Computed values

Formula  Case  Theory  Remark  Result
amorphous indium gallium zinc oxide with an atomic ratio of In:Ga:Zn = 2:1:1  O atom (bonded to 1 In, 1 Ga and 2 Zn; 3.87 Å from the defect) at interstitial H (charge -1; as H on metal; nearest metals In at 1.8 Å, In at 1.9 Å, Ga at 2.8 Å, In at 3.4 Å and Ga at 3.5 Å)  r2SCAN  not checked against measurements; a learned potential made the glass; usually not the lowest form at this charge; without the cell's charged background, about 0.2 eV higher per unit of positive charge; with the core hole its sign may differ  ΔE_B(O 1s, initial state) with respect to the pristine-film O average -0.26 eV; O 1s binding energy shift in the initial-state approximation, relative to the same atom without the defect -0.15 eV
non-crystalline InGaZnO₄ formed by cooling at 3 kelvin per picosecond  O atom (of a hydroxyl; neighbours Zn at 2.11 Å (which has 5 O), In at 2.24 Å (6 O), Zn at 2.48 Å (5 O); H at 0.988 Å; 0.99 Å from the defect) at interstitial H (charge -1; as a hydroxyl; nearest metals In at 2.5 Å, In at 2.5 Å, In at 2.7 Å, Zn at 2.8 Å and Zn at 2.8 Å)  r2SCAN  not checked against measurements; a learned potential made the glass; it may ionize in a larger cell; metals trap two of the electrons, and in HSE06 such forms are almost never as stable as charge +1; includes a lasting rearrangement of the glass; without the cell's charged background, about 0.2 eV higher per unit of positive charge; with the core hole its sign may differ  ΔE_B(O 1s, initial state) with respect to the pristine-film O average 0.19 eV; O 1s binding energy shift in the initial-state approximation, relative to the same atom without the defect 0.77 eV
amorphous indium zinc oxide with an atomic In:Zn ratio of 1:5  O atom (bonded to 3 Zn; 2.81 Å from the defect) at an O vacancy (charge +2; the missing O was bonded to 4 Zn; nearest metals Zn at 2.1 Å, Zn at 2.5 Å, Zn at 2.6 Å, Zn at 2.7 Å and Zn at 3.7 Å)  r2SCAN  not checked against measurements; a learned potential made the glass; includes a lasting rearrangement of the glass; without the cell's charged background, about 0.2 eV higher per unit of positive charge; with the core hole its sign may differ  ΔE_B(O 1s, initial state) with respect to the pristine-film O average -0.29 eV; O 1s binding energy shift in the initial-state approximation, relative to the same atom without the defect 0.45 eV
amorphous indium gallium oxide with an atomic In:Ga ratio of 1:5  O atom (bonded to 2 In and 2 Ga; 3.11 Å from the defect) at an O vacancy holding two H (charge 0; as two H on metals; the missing O was bonded to 1 In and 3 Ga; nearest metals Ga at 2.1 Å, Ga at 2.1 Å, In at 2.3 Å, Ga at 2.8 Å and In at 3.5 Å)  r2SCAN  not checked against measurements; a learned potential made the glass; with the core hole its sign may differ  ΔE_B(O 1s, initial state) with respect to the pristine-film O average 0.17 eV; O 1s binding energy shift in the initial-state approximation, relative to the same atom without the defect 0.00 eV
amorphous indium gallium oxide with an atomic In:Ga ratio of 3:1  O atom (bonded to 2 In and 1 Ga; to 3 In and 1 Ga without the defect; 3.08 Å from the defect) at an O vacancy holding one H (charge -1; as H on metal; the missing O was bonded to 4 In; nearest metals Ga at 1.6 Å, In at 2.2 Å, In at 2.3 Å, In at 2.6 Å and In at 3.7 Å)  r2SCAN  not checked against measurements; a learned potential made the glass; it may ionize in a larger cell; metals trap two of the electrons, and in HSE06 such forms are almost never as stable as charge +1; without the cell's charged background, about 0.2 eV higher per unit of positive charge; with the core hole its sign may differ  ΔE_B(O 1s, initial state) with respect to the pristine-film O average -0.42 eV; O 1s binding energy shift in the initial-state approximation, relative to the same atom without the defect -0.15 eV
amorphous indium gallium zinc oxide with an atomic ratio of In:Ga:Zn = 5:1:3  O atom (bonded to 2 In and 2 Zn; 3.42 Å from the defect) at an O vacancy (charge 0; the missing O was bonded to 2 In, 1 Ga and 1 Zn; nearest metals In at 1.6 Å, In at 2.0 Å, Zn at 2.5 Å, Ga at 2.8 Å and Zn at 3.6 Å)  r2SCAN  not checked against measurements; a learned potential made the glass; with the core hole its sign may differ  ΔE_B(O 1s, initial state) with respect to the pristine-film O average -0.23 eV; O 1s binding energy shift in the initial-state approximation, relative to the same atom without the defect -0.06 eV
amorphous indium gallium zinc oxide with an atomic ratio of In:Ga:Zn = 5:1:6  O atom (of a hydroxyl; neighbours Zn at 2.05 Å (which has 4 O), In at 2.10 Å (6 O), In at 2.54 Å (6 O); H at 0.971 Å; 0.97 Å from the defect) at interstitial H (charge +1; as a hydroxyl; nearest metals Zn at 2.2 Å, Zn at 2.5 Å, In at 2.6 Å, In at 2.7 Å and Ga at 2.9 Å)  r2SCAN  not checked against measurements; a learned potential made the glass; without the cell's charged background, about 0.2 eV higher per unit of positive charge; with the core hole its sign may differ  ΔE_B(O 1s, initial state) with respect to the pristine-film O average 1.04 eV; O 1s binding energy shift in the initial-state approximation, relative to the same atom without the defect 1.71 eV
amorphous indium gallium zinc oxide with an atomic ratio of In:Ga:Zn = 1:3:6  O atom (bonded to 4 Zn; 3.80 Å from the defect) at interstitial H (charge -1; as H on metal; nearest metals Zn at 1.7 Å, Zn at 1.7 Å, Ga at 2.6 Å, Zn at 2.7 Å and Ga at 3.0 Å)  r2SCAN  not checked against measurements; a learned potential made the glass; usually not the lowest form at this charge; without the cell's charged background, about 0.2 eV higher per unit of positive charge; with the core hole its sign may differ  ΔE_B(O 1s, initial state) with respect to the pristine-film O average -0.43 eV; O 1s binding energy shift in the initial-state approximation, relative to the same atom without the defect -0.02 eV
amorphous indium gallium zinc oxide with an atomic ratio of In:Ga:Zn = 4:1:1  O atom (neighbours Zn at 1.93 Å (which has 4 O), Zn at 1.94 Å (4 O), In at 2.08 Å (5 O), In at 2.37 Å (6 O)), non-defective cell, melt-quench realization 1  r2SCAN  not checked against measurements; a learned potential made the glass  ΔE_B(O 1s, initial state) with respect to the pristine-film O average 0.13 eV
glassy Ga₂O₃  O atom (bonded to 3 Ga; 2.52 Å from the defect) at an O vacancy (charge +2; the missing O was bonded to 3 Ga; nearest metals Ga at 2.2 Å, Ga at 2.4 Å, Ga at 2.7 Å, Ga at 3.4 Å and Ga at 3.5 Å)  r2SCAN  not checked against measurements; a learned potential made the glass; without the cell's charged background, about 0.2 eV higher per unit of positive charge; with the core hole its sign may differ  ΔE_B(O 1s, initial state) with respect to the pristine-film O average 0.09 eV; O 1s binding energy shift in the initial-state approximation, relative to the same atom without the defect 0.16 eV
amorphous indium gallium zinc oxide with an atomic ratio of In:Ga:Zn = 2:1:2  O atom (bonded to 2 In and 1 Zn; 2.73 Å from the defect) at an O vacancy holding one H (charge -1; as H on metal; the missing O was bonded to 3 In and 1 Ga; nearest metals Ga at 1.6 Å, In at 2.2 Å, In at 2.4 Å, In at 2.5 Å and Ga at 3.4 Å)  r2SCAN  not checked against measurements; a learned potential made the glass; the structure isn't a minimum in HSE06; it may ionize in a larger cell; metals trap two of the electrons, and in HSE06 such forms are almost never as stable as charge +1; without the cell's charged background, about 0.2 eV higher per unit of positive charge; with the core hole its sign may differ  ΔE_B(O 1s, initial state) with respect to the pristine-film O average -0.69 eV; O 1s binding energy shift in the initial-state approximation, relative to the same atom without the defect -0.06 eV
amorphous indium gallium zinc oxide with an atomic ratio of In:Ga:Zn = 3:1:2  O atom (bonded to 3 Ga; 3.58 Å from the defect) at an O vacancy holding one H (charge -1; as H on metal; the missing O was bonded to 2 In and 2 Zn; nearest metals In at 1.3 Å, In at 1.7 Å, In at 2.8 Å, Zn at 3.8 Å and Ga at 3.8 Å)  r2SCAN  not checked against measurements; a learned potential made the glass; metals trap two of the electrons, and in HSE06 such forms are almost never as stable as charge +1; without the cell's charged background, about 0.2 eV higher per unit of positive charge; with the core hole its sign may differ  ΔE_B(O 1s, initial state) with respect to the pristine-film O average 0.79 eV; O 1s binding energy shift in the initial-state approximation, relative to the same atom without the defect -0.03 eV
amorphous In-Ga-Zn oxide (In:Ga:Zn = 1:3:2)  O atom (bonded to 1 In and 3 Zn; 2.85 Å from the defect) at an O vacancy (charge +2; the missing O was bonded to 1 In, 1 Ga and 1 Zn; nearest metals In at 2.4 Å, Zn at 2.4 Å, Ga at 3.2 Å, Ga at 3.3 Å and In at 3.4 Å)  r2SCAN  not checked against measurements; a learned potential made the glass; includes a lasting rearrangement of the glass; without the cell's charged background, about 0.2 eV higher per unit of positive charge; with the core hole its sign may differ  ΔE_B(O 1s, initial state) with respect to the pristine-film O average -0.07 eV; O 1s binding energy shift in the initial-state approximation, relative to the same atom without the defect 0.20 eV
amorphous In-Ga-Zn oxide (In:Ga:Zn = 10:1:1)  O atom (bonded to 4 In; 3.33 Å from the defect) at an O vacancy (charge +2; the missing O was bonded to 2 In, 1 Ga and 1 Zn; nearest metals Zn at 1.9 Å, In at 2.3 Å, In at 2.5 Å, Ga at 2.5 Å and Ga at 3.6 Å)  r2SCAN  not checked against measurements; a learned potential made the glass; without the cell's charged background, about 0.2 eV higher per unit of positive charge; with the core hole its sign may differ  ΔE_B(O 1s, initial state) with respect to the pristine-film O average 0.41 eV; O 1s binding energy shift in the initial-state approximation, relative to the same atom without the defect 0.16 eV
amorphous indium zinc oxide with an atomic In:Zn ratio of 1:1  O atom (neighbours Zn at 1.93 Å (which has 4 O), Zn at 1.99 Å (4 O), Zn at 2.06 Å (4 O), In at 2.15 Å (6 O); 2.69 Å from the defect) at interstitial H (charge -1; as H on metal; nearest metals Zn at 1.7 Å, Zn at 1.8 Å, In at 2.8 Å, Zn at 2.9 Å and Zn at 3.1 Å)  r2SCAN  not checked against measurements; a learned potential made the glass; usually not the lowest form at this charge; without the cell's charged background, about 0.2 eV higher per unit of positive charge; with the core hole its sign may differ  ΔE_B(O 1s, initial state) with respect to the pristine-film O average 0.06 eV; O 1s binding energy shift in the initial-state approximation, relative to the same atom without the defect -0.34 eV
amorphous In-Ga-Zn oxide (In:Ga:Zn = 1:1:2)  O atom (bonded to 1 In, 1 Ga and 2 Zn; 3.36 Å from the defect) at interstitial H (charge +1; as a hydroxyl; nearest metals Zn at 2.2 Å, Zn at 2.4 Å, Zn at 2.5 Å, Ga at 2.5 Å and In at 2.7 Å)  r2SCAN  not checked against measurements; a learned potential made the glass; without the cell's charged background, about 0.2 eV higher per unit of positive charge; with the core hole its sign may differ  ΔE_B(O 1s, initial state) with respect to the pristine-film O average 0.42 eV; O 1s binding energy shift in the initial-state approximation, relative to the same atom without the defect 0.06 eV
amorphous Ga-Zn oxide (Ga:Zn = 1:2)  O atom (bonded to 1 Ga and 2 Zn; to 1 Ga and 3 Zn without the defect; 3.48 Å from the defect) at an O vacancy (charge +2; the missing O was bonded to 1 Ga and 2 Zn; nearest metals Zn at 2.5 Å, Zn at 2.5 Å, Ga at 2.9 Å, Ga at 3.1 Å and Ga at 3.4 Å)  r2SCAN  not checked against measurements; a learned potential made the glass; includes a lasting rearrangement of the glass; without the cell's charged background, about 0.2 eV higher per unit of positive charge; with the core hole its sign may differ  ΔE_B(O 1s, initial state) with respect to the pristine-film O average -0.16 eV; O 1s binding energy shift in the initial-state approximation, relative to the same atom without the defect -0.34 eV
amorphous indium gallium oxide with an atomic In:Ga ratio of 1:1  O atom (bonded to 3 In and 1 Ga; 3.26 Å from the defect) at interstitial H (charge -1; as H on metal; nearest metals Ga at 1.6 Å, In at 1.9 Å, Ga at 2.7 Å, In at 2.9 Å and Ga at 3.0 Å)  r2SCAN  not checked against measurements; a learned potential made the glass; usually not the lowest form at this charge; without the cell's charged background, about 0.2 eV higher per unit of positive charge; with the core hole its sign may differ  ΔE_B(O 1s, initial state) with respect to the pristine-film O average 0.48 eV; O 1s binding energy shift in the initial-state approximation, relative to the same atom without the defect 0.03 eV
amorphous In-Ga-Zn oxide (In:Ga:Zn = 4:2:3)  O atom (bonded to 2 In and 2 Zn; 2.72 Å from the defect) at an O vacancy holding two H (charge +2; as one H on metal and a hydroxyl; the missing O was bonded to 3 In and 1 Zn; nearest metals In at 2.0 Å, Zn at 2.1 Å, In at 2.3 Å, In at 2.7 Å and Ga at 3.1 Å)  r2SCAN  not checked against measurements; a learned potential made the glass; without the cell's charged background, about 0.2 eV higher per unit of positive charge; with the core hole its sign may differ  ΔE_B(O 1s, initial state) with respect to the pristine-film O average 0.28 eV; O 1s binding energy shift in the initial-state approximation, relative to the same atom without the defect -0.08 eV
amorphous In-Zn oxide (In:Zn = 1:2)  O atom (bonded to 1 In and 3 Zn; 3.56 Å from the defect) at interstitial H (charge +1; as a hydroxyl; nearest metals Zn at 2.4 Å, Zn at 2.6 Å, Zn at 2.6 Å, In at 2.7 Å and In at 2.8 Å)  r2SCAN  not checked against measurements; a learned potential made the glass; without the cell's charged background, about 0.2 eV higher per unit of positive charge; with the core hole its sign may differ  ΔE_B(O 1s, initial state) with respect to the pristine-film O average 0.59 eV; O 1s binding energy shift in the initial-state approximation, relative to the same atom without the defect -0.09 eV
amorphous gallium zinc oxide with an atomic Ga:Zn ratio of 5:1  O atom (bonded to 3 Ga; 3.95 Å from the defect) at an O vacancy (charge 0; the missing O was bonded to 2 Ga and 2 Zn; nearest metals Zn at 1.6 Å, Ga at 1.6 Å, Zn at 2.2 Å, Ga at 2.3 Å and Ga at 3.2 Å)  r2SCAN  not checked against measurements; a learned potential made the glass; with the core hole its sign may differ  ΔE_B(O 1s, initial state) with respect to the pristine-film O average -0.02 eV; O 1s binding energy shift in the initial-state approximation, relative to the same atom without the defect 0.07 eV
amorphous indium gallium zinc oxide with an atomic ratio of In:Ga:Zn = 3:1:1  O atom (bonded to 3 In and 1 Zn; 3.44 Å from the defect) at interstitial H (charge -1; as H on metal; nearest metals In at 1.7 Å, In at 2.1 Å, In at 3.1 Å, In at 3.5 Å and Ga at 4.0 Å)  r2SCAN  not checked against measurements; a learned potential made the glass; usually not the lowest form at this charge; includes a lasting rearrangement of the glass; without the cell's charged background, about 0.2 eV higher per unit of positive charge; with the core hole its sign may differ  ΔE_B(O 1s, initial state) with respect to the pristine-film O average -0.02 eV; O 1s binding energy shift in the initial-state approximation, relative to the same atom without the defect 0.07 eV
amorphous indium zinc oxide with an atomic In:Zn ratio of 1:3  O atom (bonded to 1 In and 3 Zn; 3.23 Å from the defect) at an O vacancy holding two H (charge +2; as one H on metal and a hydroxyl; the missing O was bonded to 2 In and 2 Zn; nearest metals Zn at 1.8 Å, Zn at 2.3 Å, In at 2.5 Å, In at 2.6 Å and Zn at 2.8 Å)  r2SCAN  not checked against measurements; a learned potential made the glass; without the cell's charged background, about 0.2 eV higher per unit of positive charge; with the core hole its sign may differ  ΔE_B(O 1s, initial state) with respect to the pristine-film O average 0.12 eV; O 1s binding energy shift in the initial-state approximation, relative to the same atom without the defect 0.01 eV